Simulation summary

Within r²SCAN, triclinic KO8SbW2 (P1) is found to have an elastic shear modulus of 18 GPa and a modulus of elasticity in tension of 45 GPa.

rhombohedral ordered In0.5Ga0.5F3 (R-3) was studied in r²SCAN, where its elastic shear modulus equals 33 GPa and its modulus of elasticity in tension equals 73 GPa.

Within r²SCAN, orthorhombic Ir2W (Cmcm) is found to have an elastic shear modulus of 206 GPa and a modulus of elasticity in tension of 522 GPa.

Within r²SCAN, IrN2 (P21/c) is found to have an elastic shear modulus of 226 GPa and a modulus of elasticity in tension of 562 GPa.

triclinic C12H11BNF3 (P1) was studied in r2SCAN+rVV10, where its elastic shear modulus equals 3 GPa and its modulus of elasticity in tension equals 9 GPa.

LiV2O2F (P-3m1) was studied in r2SCAN+U, where its elastic shear modulus equals 25 GPa and its modulus of elasticity in tension equals 68 GPa.

Within PBEsol, tetragonal RuSiTc (I4mm) is found to have an elastic shear modulus of 153 GPa and a modulus of elasticity in tension of 392 GPa.

tetragonal ordered In0.8Ga0.2Pb (P4/m) was studied in r²SCAN, where its elastic shear modulus equals 5 GPa and its modulus of elasticity in tension equals 16 GPa.

Within r²SCAN, orthorhombic CsGaP2 (Cmme) is found to have an elastic shear modulus of 17 GPa and a modulus of elasticity in tension of 43 GPa.

Within r²SCAN, Re2IrAl3Ge2 (P4mm) is found to have an elastic shear modulus of 112 GPa and a modulus of elasticity in tension of 284 GPa.

Within r2SCAN+rVV10, monoclinic Bi2Pb3Te6 (C2/m) is found to have an elastic shear modulus of 21 GPa and a modulus of elasticity in tension of 53 GPa.

Within r²SCAN, LaY(BO3)2 (P21/c) is found to have an elastic shear modulus of 43 GPa and a modulus of elasticity in tension of 112 GPa.